Simulation summary

1. La2Se3S (space group Imm2): N12 (remark: doubtful) direction-averaged hole mass m_h (harmonic mean) 0.596 mₑ
2. AgAu2VSe4 (silver gold vanadium selenide) (space group P-42m, #111): SCAN+rVV10 direction-averaged hole mass m_h (harmonic mean) 0.375 mₑ